Calculated properties

freestanding (001)-oriented HfO₂ thin film 6 cation layers thick, cut from the ferroelectric orthorhombic Pca2_1 phase, polar axis c, 1×2 cell, with 2 × (OH⁻ added on the positive face and H⁺ added on the negative face), doped with 1 Nb for Hf and 1 N for O per 52 Å² cell, dopants in the outermost cation layer at the polarization's negative face
functional: LDA on r2SCAN+rVV10 geometries
remark: not checked against measurements
solution energy (taking up monoclinic NbON and giving off monoclinic HfO2): -0.426 eV per Nb